First-principles data

Compound	Symmetry	Case	Functional	Remark	Result
RbLaSiC4N8	I-4, tetragonal	neutral vacant N site (2-fold site), 30-atom supercell	r2SCAN+rVV10	-	total magnetization of the cell 1 Bohr magnetons; largest atomic spin magnetic moment 0.193 Bohr magnetons
Cs4FeO3	P-1, triclinic	neutral interstitial O, 32-atom supercell	DFT (LDA)	-	total magnetization of the cell 16.04 Bohr magnetons; largest atomic spin magnetic moment 3.837 Bohr magnetons
ordered Zr0.5Ti0.5S2	C2/m, monoclinic	Br-on-S substitution (next to 2 Ti and 1 Zr), 1/24 substitution	r2SCAN+D3(BJ)-ATM	doubtful	total magnetization of the cell 0.431 Bohr magnetons; largest atomic spin magnetic moment 0.173 Bohr magnetons
InAl4BAs6	P3m1	Ti substituting for In, 1 in 4	TM	doubtful: the moment doesn't fit the electron count, so bands are partly filled on this k-mesh	total magnetization of the cell 0.790 Bohr magnetons; largest atomic spin magnetic moment 0.566 Bohr magnetons
BaV3O8	P2_1/m, monoclinic	Ga-on-vanadium substitution (site 3 of 3), 1/12 substitution	DFT (PBEsol)	-	total magnetization of the cell 2 Bohr magnetons; largest atomic spin magnetic moment 0.443 Bohr magnetons
In2GaP2As	Cm, monoclinic	neutral vacant P site (site 1 of 4), 36-atom supercell	DFT (PBEsol)	doubtful: it relaxed to a cell whose proportions differ from the given one's by over 8%	total magnetization of the cell 0.122 Bohr magnetons; largest atomic spin magnetic moment 0.018 Bohr magnetons
LiSrBO3	P2_1/c, monoclinic	Ge-on-B substitution, 1/4 substitution	DFT (PBEsol)	-	total magnetization of the cell 1 Bohr magnetons; largest atomic spin magnetic moment 0.135 Bohr magnetons
AuSbS2	P-1, triclinic	neutral vacant Sb site, 32-atom supercell	DFT (PBEsol)	-	total magnetization of the cell 0.999 Bohr magnetons; largest atomic spin magnetic moment 0.290 Bohr magnetons
CdGa2Se2Te2	P1, triclinic	Pb-on-Ga substitution (site 1 of 2), Pb doping level: 10%	r2SCAN+rVV10	-	total magnetization of the cell 1 Bohr magnetons; largest atomic spin magnetic moment 0.144 Bohr magnetons
Rb5NaO2Te	P4/mmm, tetragonal	neutral vacant Te site, 36-atom supercell	AM05	doubtful: the moment doesn't fit the electron count, so bands are partly filled on this k-mesh	total magnetization of the cell 0.500 Bohr magnetons; largest atomic spin magnetic moment 0.006 Bohr magnetons
Cs2LiYI6	Fm-3m, cubic	neutral vacant Li site, 40-atom supercell	r2SCAN+D3(BJ)	doubtful: the moment doesn't fit the electron count, so bands are partly filled on this k-mesh	total magnetization of the cell 0.500 Bohr magnetons; largest atomic spin magnetic moment 0.035 Bohr magnetons
15R-SiC	-	Cr-on-Si substitution (site 5 of 5), 1/35 substitution	DFT (r2SCAN)	-	total magnetization of the cell 2 Bohr magnetons; largest atomic spin magnetic moment 1.829 Bohr magnetons
Al2SnTe	I-42d, tetragonal	neutral Al on the Te site, 32-atom supercell	DFT (r2SCAN)	doubtful: the moment doesn't fit the electron count, so bands are partly filled on this k-mesh	total magnetization of the cell 1.239 Bohr magnetons; largest atomic spin magnetic moment 0.069 Bohr magnetons
Ag4TeO4S	P213	Mo substituting for Ag (3-fold site), 1 in 16	DFT (PBEsol)	doubtful: the moment doesn't fit the electron count, so bands are partly filled on this k-mesh	total magnetization of the cell 3.248 Bohr magnetons; largest atomic spin magnetic moment 1.927 Bohr magnetons
MgCrFe2B4	Pmmm, orthorhombic	-	hybrid DFT (HSE06)	-	total magnetization of the cell 14.57 Bohr magnetons; largest atomic spin magnetic moment 2.135 Bohr magnetons
MgAl2TiO6	R3, rhombohedral	H-on-O substitution (site 1 of 2), 1/24 substitution	DFT (r2SCAN)	-	total magnetization of the cell 1 Bohr magnetons; largest atomic spin magnetic moment 0.682 Bohr magnetons
ordered Mg0.75Zn0.25O	Cm, monoclinic	Na-on-Mg substitution (site 1 of 3), 1/12 substitution	DFT (PBEsol)	-	total magnetization of the cell 1 Bohr magnetons; largest atomic spin magnetic moment 0.208 Bohr magnetons
cotunnite HfO2	-	Mo-on-Hf substitution, 1/8 substitution	DFT (PBEsol)	-	total magnetization of the cell 2 Bohr magnetons; largest atomic spin magnetic moment 1.138 Bohr magnetons
Sc2Se3	R-3	Hf substituting for Sc (site 3 of 3), 1 in 16	DFT (r2SCAN)	doubtful: the moment doesn't fit the electron count, so bands are partly filled on this k-mesh	total magnetization of the cell 0.557 Bohr magnetons; largest atomic spin magnetic moment 0.084 Bohr magnetons
BiO2	P-1	Ir substituting for Bi (6-fold site), 1 in 12	SCAN	-	total magnetization of the cell 2 Bohr magnetons; largest atomic spin magnetic moment 1.069 Bohr magnetons
BN	F-43m, cubic	Cr-on-B substitution, 1/27 substitution	DFT (PBEsol)	-	total magnetization of the cell 3 Bohr magnetons; largest atomic spin magnetic moment 2.067 Bohr magnetons
ordered MgS0.25Se0.75	Pmn2_1, orthorhombic	As-on-S substitution, 1/8 substitution	DFT (LDA)	-	total magnetization of the cell 1 Bohr magnetons; largest atomic spin magnetic moment 0.286 Bohr magnetons
Fe7Pt3Ni2	P2/m, monoclinic	W-on-Fe substitution (site 4 of 5), 1/14 substitution	hybrid DFT (HSE06)	doubtful: the cells may be in different spin or electronic states, so their differences needn't come from the stated change	total magnetization of the cell 44.42 Bohr magnetons
β-BeO	-	Rh-on-Be substitution, 1/16 substitution	DFT (PBEsol)	-	total magnetization of the cell 3 Bohr magnetons
CdIn4As4Se	R3m, rhombohedral	Ge-on-As substitution (site 1 of 4), 1/16 substitution	HSEsol	doubtful	total magnetization of the cell 0.000 Bohr magnetons; largest atomic spin magnetic moment 0.000 Bohr magnetons
B4P3As	Amm2, orthorhombic	neutral vacant B site (next to 1 As and 3 P), 32-atom supercell	DFT (LDA)	doubtful	total magnetization of the cell 0.000 Bohr magnetons; largest atomic spin magnetic moment 0.000 Bohr magnetons
YSc4In2N7	C2/m	Pb substituting for Sc (site 2 of 2), 1 in 8	r2SCAN+rVV10	-	total magnetization of the cell 1 Bohr magnetons; largest atomic spin magnetic moment 0.188 Bohr magnetons
3R-MoS2	R3m, rhombohedral	Rh-on-Mo substitution, Rh doping level: 7.69%	PBEsol+SOC	-	total magnetization of the cell 2.959 Bohr magnetons; largest atomic spin magnetic moment 0.609 Bohr magnetons; maximum absolute local orbital moment 0.010 Bohr magnetons
Sr2CoNbO6	Fm-3m, cubic	neutral vacant Sr site, 40-atom supercell	DFT (PBEsol)	-	total magnetization of the cell 2.001 Bohr magnetons; largest atomic spin magnetic moment 0.374 Bohr magnetons
CuAsO4	C2/c, monoclinic	N-on-O substitution (site 2 of 2), N doping level: 6.25%	TASK	-	total magnetization of the cell 0.997 Bohr magnetons; largest atomic spin magnetic moment 0.794 Bohr magnetons
FeCo9	P-6m2, hexagonal	Ni-on-Co substitution (site 5 of 5), Ni doping level: 11.1%	DFT (r2SCAN)	-	total magnetization of the cell 17.76 Bohr magnetons; largest atomic spin magnetic moment 2.852 Bohr magnetons
Ga7AlTe2Se6	P3m1	Cd substituting for Ga (site 3 of 7), 1 in 28	r2SCAN+D3(BJ)-ATM	doubtful: the moment doesn't fit the electron count, so bands are partly filled on this k-mesh	total magnetization of the cell 0.838 Bohr magnetons; largest atomic spin magnetic moment 0.078 Bohr magnetons